Within DFT-PBEsol, the (001) surface of VMo2 (space group I4/mmm) (9.2 Å film) is found to have a vacuum work function of 4.1 eV. Within DFT-r2SCAN, N on the S site (next to 4 Cd) in ordered Cd₀.₈Zn₀.₂S (space group I-4) (6.67% N doping) (remark: doubtful: the moment doesn't fit the electron count, so bands are partly filled on this k-mesh) is found to have a total spin moment per cell of 0.778 μB and a highest spin moment of any atom of 0.213 μB. Within DFT-PBEsol, a neutral C interstitial in BaGaInMg₂ (space group I4mm) (supercell size: 25 atoms, reference: pure elements) is found to have a formation enthalpy of 2.1 eV. Neutral P on the Mn site in MnPSr (space group P4/nmm) (24 atoms per supercell) was studied in DFT-HSE06, where its near-Fermi-level density of states (DOS, window half-width ≈ 0.4 eV) equals 0.356 states/eV per atom, its spin polarisation of the electronic states near the Fermi level equals 12.23 %, its total spin moment per cell equals 19.17 μB and its highest spin moment of any atom equals 3.495 μB. CrSe₄SnZn (space group Imma) was studied in DFT-PBEsol, where its near-Fermi-level density of states (DOS, window half-width ≈ 0.4 eV) equals 0.299 states/eV per atom, its spin polarisation of the electronic states near the Fermi level equals 10.56 % and its highest spin moment of any atom equals 2.660 μB. A neutral B vacancy (site 2 of 2) in HgB4O7 (space group Pmn21) (48-atom cell) was studied in DFT-PBEsol, where its total spin moment per cell equals 3 μB and its highest spin moment of any atom equals 0.500 μB. Y on the Ba site in BaSe₂Te (space group P4mm) (substituted fraction x = 1/8) was studied in DFT-r2SCAN (remark: doubtful: the average over energy may be far from the value at the Fermi level itself, and can even change the other way), where its near-Fermi-level density of states (DOS, window half-width ≈ 0.4 eV) equals 0.216 states/eV per atom. Within HSE06+D3, an ultrathin sheet of AgHS (space group Aem2) (2-layer stack) is found to have an electron affinity of 2.7 eV. Within DFT-PBEsol, a sheet of ZrTi2Sn2Se10 is found to have an electron affinity of 5.4 eV. Within DFT-r2SCAN, Sc on the Cu site in L12 Cu₃Pt (substituted fraction x = 1/24) is found to have a near-Fermi-level density of states (DOS, window half-width ≈ 0.4 eV) of 0.332 states/eV per atom. Within HISS, CoF₂O₆S₂ (space group P-3) is found to have a magnetic moment of 0.3 μ_B/atom. Within TM, the (1 0 1) Mn₂Pd₃ surface (space group I4/mmm) (film thickness 9.0 Å) (remark: not the ground state; doubtful: it includes the strain energy of another functional's geometry) is found to have a specific surface energy of 2.1 J/m². Ba₄O₁₀Sn₃ (space group I4/mmm) was studied in DFT-HSE06, where its calculated largest eigenvalue gap in the neighborhood of the Fermi level equals 3.220 eV and its calculated energy gap between occupied and unoccupied states equals 3.220 eV. Within DFT-PBEsol, Bi on the Sn site (site 2 of 3) in CaNb₆Sn₆ (space group P6/mmm) (substituted fraction x = 1/18) is found to have a substitution energy E_sub of 0.4 eV. A neutral Ga vacancy (site 2 of 2) in ordered Mg₂.₅Zn₀.₅Ga₂ (space group P4/mmm) (40 atoms per supercell) was studied in DFT-r2SCAN, where its near-Fermi-level density of states (DOS, window half-width ≈ 0.4 eV) equals 0.335 states/eV per atom. In₂LaPd₄ (space group I4/mmm) was studied in DFT-HSE06, where its calculated bandgap equals 0.0 eV. Within DFT-HSE06, the (1 0 0) AlAsInSb surface (space group Pmn2₁) (film thickness 10.8 Å) is found to have a mean nearest-neighbor separation of 2.540 angstrom, a vertical distance between the film's topmost and bottommost nuclei of 9.179 angstrom and a minimum atomic pair distance r_min of 2.398 angstrom. Within DFT (LDA), the (1 1 0) Al₂Co₃Mg surface (space group P4/mmm) (film thickness 4.0 Å) is found to have a vacuum work function of 4.0 eV. Within vdW-DF2, AlTi₅ (space group Cmmm) is found to have a near-Fermi-level density of states (DOS, window half-width ≈ 0.4 eV) of 1.395 states/eV per atom. As₆Os₅Ru₄ (space group R3) was studied in DFT-HSE06, where its calculated bandgap equals 0.0 eV. A neutral Mg-on-Si antisite in MgLaCu2Si2 (space group C2/m) (24-atom cell, from the pure elements) was studied in DFT-HSE06 (remark: doubtful: it includes the strain energy of another functional's geometry), where its formation enthalpy equals 1.3 eV. Within DFT-HSE06, In3GaTeSeS2 (space group Pm) (remark: doubtful: it includes the strain energy of another functional's geometry) is found to have an E_form of -0.5 eV/atom. Within DFT-PBEsol, a neutral Ga vacancy in GaAl7N8 (space group Amm2) (64-atom cell, from the pure elements) is found to have a formation enthalpy of 6.0 eV. Cd₂SSe₃Te₂Zn₄ (space group Cm) was studied in Stillinger-Weber (force field), where its average volume per atom equals 26 Å³/atom.